Simulation summary

We ran SOGGA on the point defect V_Ga^{×} (site 2 of 3) in indium gallium aluminum nitride InGa3Al3N7 (R3m) (42-atom cell, from the pure elements) (remark: doubtful: it includes the strain energy of another functional's geometry) and found that its formation enthalpy is 7.69 eV.
When the point defect Ar_i^{×} in intermetallic CsNa2Bi (R-3m) (32-atom cell, from the pure elements) is calculated with HSE (remark: doubtful: it includes the strain energy of another functional's geometry), the formation enthalpy is 0.58 eV.
We ran PBEsol+D3(BJ) on the point defect V_As^{×} in Ga6N2P3As (P3m1) (48-atom cell, from the pure elements) (remark: doubtful: it includes the strain energy of another functional's geometry) and found that its formation enthalpy is 2.12 eV.
We ran PET-OMat-S (machine-learned potential) on the point defect C_i^{×} in Nb6C5N (P-31m) (36-atom cell, from the pure elements) and found that its formation enthalpy is 3.84 eV.
We ran GGA-PBEsol on the point defect V_As^{×} (site 1 of 2) in GaAl2N2As (P1) (24-atom cell, from the pure elements) and found that its formation enthalpy is 1.05 eV.
We ran GGA-PBEsol on the point defect V_Ni^{×} (9-fold site) in hafnium nickel silicide Hf3Ni4Si2 (P31m) (27-atom cell, from the pure elements) and found that its formation enthalpy is 0.82 eV.
When the point defect V_Ba^{×} (next to 12 Ba and 2 Ca) in ordered Ba0.75Ca0.25 (P4/mmm) (32-atom cell, Ca-rich) is calculated with PET-OMAD-S (machine-learned potential), the formation enthalpy is 0.71 eV.
We ran HSE on a neutral Sb vacancy in SrPdSb (I41md) (30-atom cell, from the pure elements) (remark: doubtful: it includes the strain energy of another functional's geometry) and found that its formation enthalpy is 2.52 eV.